ZrO₂-HfO₂ glass (39 mol% HfO₂, balance ZrO₂) by DFT-r2SCAN (remark: a learned potential made the glass) => static dielectric constant 21.1
Nb₂O₅-Al₂O₃ glass (molar ratio 53:47) by DFT-r2SCAN (remark: a learned potential made the glass) => static dielectric constant 15.3